Crystal & Space group & System & Method & Density of states within about 0.4 eV of the Fermi energy [states/eV per atom] \\
\hline
La6NiSn2 & No. 225 & Zn_{Ni}, substituted fraction x = 1/4 & DFT-r2SCAN & 1.002 \\
NbWSi3C5 & No. 156 & V_{Si}⁰ (site 3 of 3), calculated in a cell of 40 atoms & DFT-HSE06 & 0.249 \\